DFT results

Within r²SCAN, a single F atom inserted into amorphous Ta50Si20N30 (one cell, highest-energy saddle of the lowest-barrier percolating path, nearby atoms: Ta 2.02 Å, Ta 2.27 Å, N 2.36 Å, ZPE omitted) (remark: not checked against measurements; a most stable site has a host atom moved to another place, and a lower one may have been missed; for H in metallic glasses such barriers are mostly above the measured ones; a learned potential made the glass) is found to have a diffusion barrier of 2.52 eV.

a single N atom inserted into amorphous TaC (single cell, highest saddle of the easiest percolating path, neighbours C 1.46, Ta 1.93, Ta 1.96, Ta 2.46 Å, no ZPE) was studied in r²SCAN (remark: not checked against measurements; a site's energy may be too low, if the glass itself settled; a most stable site has a host atom moved to another place, and a lower one may have been missed; for H in metallic glasses such barriers are mostly above the measured ones; a learned potential made the glass), where its diffusion barrier equals 3.92 eV.

Within PBEsol on rescaled r²SCAN geometries, a single F atom inserted into amorphous Ru70Ta30 (one cell, highest-energy saddle of the lowest-barrier percolating path, nearby atoms: Ta 2.04 Å, Ta 2.06 Å, Ru 2.24 Å, ZPE omitted) (remark: not checked against measurements; the glass itself settled at a site, which makes this unsure; a most stable site has a host atom moved to another place, and a lower one may have been missed; for H in metallic glasses such barriers are mostly above the measured ones; a learned potential made the glass) is found to have a diffusion barrier of 2.01 eV.

a single Ar atom inserted into amorphous TiSi (avg. over cells, w/o ZPE) was studied in RPBE on rescaled r²SCAN geometries (remark: not checked against measurements; a site's energy may be too low, if the glass itself settled; a most stable site has a host atom moved to another place, and a lower one may have been missed; the chain of hops may not join up in DFT; for H in metallic glasses such barriers are mostly above the measured ones; a learned potential made the glass), where its diffusion barrier equals 3.03 eV.